First-principles data

[r²SCAN+rVV10] N5Ta2V (P21/c): net magnetization = 0.0 Bohr magnetons per atom